DFT results

Calculations on Li4ReRhSi2 [R3m] with r2SCAN yield a magnetic moment per atom of 0.00 μB/atom.
With r2SCAN, we obtain for LuHS [P-6m2, hexagonal] a magnetic moment per atom of 0.00 μB/atom.
Calculations on SrMgSi [P4/nmm, tetragonal] with LDA yield a magnetic moment per atom of 0.00 μB/atom.
With rev-vdW-DF2, we obtain for Rb3I2 [R-3m] a magnetic moment per atom of 0.00 μB/atom.